Computed values

DFT-PBEsol predicts that a single Mo adatom on Cu(111) with Ga in a quarter of its top layer (remark: not checked against measurements; the added element's arrangement is assumed) has a lowest hopping diffusion barrier of 0.119 eV.
DFT-PBEsol gives an adsorbed Cu monomer on Mo(110) stretched biaxially by 3% (remark: not checked against measurements) a lowest hopping diffusion barrier of 0.290 eV.
RPBE gives a single Cu adatom on Ru(0001) with Co in a quarter of its top layer (remark: not checked against measurements; the added element's arrangement is assumed) a lowest hopping diffusion barrier of 0.107 eV.
DFT-PBEsol predicts that a single Mo adatom on one pseudomorphic layer of Cu grown on Rh(111) (remark: not checked against measurements; the adatom is metastable, as it's lower once it enters or rearranges the surface; it may sink or react before it hops; a lower route may have been missed; it's partly embedded in the top layer; the added element's arrangement is assumed) has a lowest hopping diffusion barrier of 1.209 eV.
r2SCAN+rVV10 predicts that an adsorbed Ru monomer on Co(0001) stretched biaxially by 3% (remark: not checked against measurements) has a lowest hopping diffusion barrier of 0.075 eV.
r2SCAN+rVV10 predicts that a single W adatom on Ta(110) with Co in a quarter of its top layer (remark: not checked against measurements; the adatom is metastable, as it's lower once it enters or rearranges the surface; it may sink or react before it hops; the slab's magnetism may be an artefact; the added element's arrangement is assumed) has a lowest hopping diffusion barrier of 1.993 eV and an exchange diffusion barrier with a surface atom of 0.220 eV.
rev-vdW-DF2 gives a single Ti adatom on bare TiN(100) (remark: the same calculation in r2SCAN+rVV10 missed its lab check on barriers; the program warned about an electronic state) a lowest hopping diffusion barrier of 0.228 eV.